With r2SCAN on HSE06 geometries, we obtain for Ge on Al's site next to N on O's site in α-Al2O3 (R-3c) (charge -1, spin 1/2, about C1 symmetry, nucleus: Ge with 1 N at 1.79 Å and 4 O at 1.98 to 2.21 Å, part of the defect and with the most spin) (remark: this charge is never the stable one) a CQ(⁷³Ge) of 108 MHz and a net unpaired spin inside the atomic Voronoi polyhedron of 0.425 electrons. Calculations on adsorbed CHCOH on Ir(100) with detailed balance with unit sticking on rev-vdW-DF2 (remark: this method missed its lab check on binding energies) yield a base-10 logarithm of the desorption rate constant in s⁻¹ at 200 °C of -27.6, a base-10 logarithm of the desorption rate constant in s⁻¹ at 300 °C of -19.6 and a base-10 logarithm of the desorption rate constant in s⁻¹ at 400 °C of -14.0. Calculations on interstitial C near the interface of Al2O3 on 4H-SiC(0001) (0.5 Å into the amorphous Al2O3 from interface 2, the C face, (000-1), of 4H-SiC against Al2O3, bonded to 1 C + 3 Si at charge +2, bonded to 2 Al + 1 C + 1 Si at charge -4) with HISS (remark: one site in one model; the glass itself may hold the carrier; includes a wider rearrangement of the stack; involves a charge that breaks a bond of the interface's own; the defect moves or rebonds away from this site; not converged with the cell's size; the same calculation in HSE06 missed its lab check) yield a position of the -3/-4 charge transition level relative to the valence-band maximum of 4H-SiC of 3.43 eV. Calculations on layered hexagonal AlN doped with 4.17 cat% Sb, held flat (no applied stress, one SQS realization with cell contents Al₄₆Sb₂N₄₈) with HSE06 on r2SCAN+rVV10 geometries (remark: not checked against measurements) yield a ΔE relative to wurtzite of 271.8 meV per formula unit.